Calculated properties

DFT-r2SCAN gives Au as a dilute alloying solute in Ti$_4$GeSi$_3$ in P2$_1$/m, No. 11 a heat of solution of Au of 1.05 eV, a heat of solution of Au at saturation of 1.12 eV and a change of volume by one atom of Au of 8.4 Å³. DFT-r2SCAN gives Au as a dilute alloying solute in V$_9$Fe$_3$Ga$_4$ in Pm, No. 6 a heat of solution of Au of 0.04 eV, a heat of solution of Au at saturation of 0.16 eV and a change of volume by one atom of Au of 5.2 Å³. DFT-r2SCAN predicts that Au as a dilute alloying solute in FeCo$_4$ in I4/m, No. 87 has a heat of solution of Au of 0.95 eV, a heat of solution of Au at saturation of 0.95 eV and a change of volume by one atom of Au of 7.0 Å³. DFT-r2SCAN gives Au as a dilute alloying solute in Ti$_6$CN$_2$ in P4$_2$/mnm, No. 136 a heat of solution of Au of 3.12 eV, a heat of solution of Au at saturation of 4.60 eV and a change of volume by one atom of Au of 14.6 Å³.